{"compound": "BiCs2Li4Sb", "space_group": "Pmm2", "method": "SevenNet-0 (machine-learned potential)", "average volume per atom [Å^3/atom]": 32.1}
{"compound": "Fe3Ta2V", "space_group": "R-3m", "method": "PBEsol", "average volume per atom [Å^3/atom]": 12.9}
{"compound": "BaGa2Se2Te2", "space_group": "Cccm", "method": "r2SCAN+SOC", "average volume per atom [Å^3/atom]": 33.1}
{"compound": "ordered Hg0.75Mg0.25S", "space_group": "P-43m", "method": "MS1", "average volume per atom [Å^3/atom]": 25.3}
{"compound": "BaBrNSr", "space_group": "R3m", "method": "LAK", "average volume per atom [Å^3/atom]": 27.2}
{"compound": "AgCuIn2Te4", "space_group": "I-42m", "system": "(001)-plane biaxial strain: -2%", "method": "PBEsol", "average volume per atom [Å^3/atom]": 30.8}
{"compound": "HgS3Se3Zn5", "space_group": "P3m1", "method": "BEEF-vdW", "average volume per atom [Å^3/atom]": 23.4}
{"compound": "FI2KSn", "space_group": "P21/m", "system": "(001)-plane biaxial strain: -1.5%", "method": "LDA", "average volume per atom [Å^3/atom]": 29.0}
{"compound": "ScAuF4", "space_group": "P4/mmm", "method": "rev-vdW-DF2", "average volume per atom [Å^3/atom]": 13.2}
{"compound": "Li2InGaSe4", "space_group": "I-4", "system": "at 4.5 GPa", "method": "B3LYP", "average volume per atom [Å^3/atom]": 23.3}
{"compound": "Se5SnZn4", "space_group": "Imm2", "method": "PET-OMat-S (machine-learned potential)", "average volume per atom [Å^3/atom]": 26.1}
{"compound": "CaClSeTl", "space_group": "R3m", "method": "rVV10", "average volume per atom [Å^3/atom]": 29.8}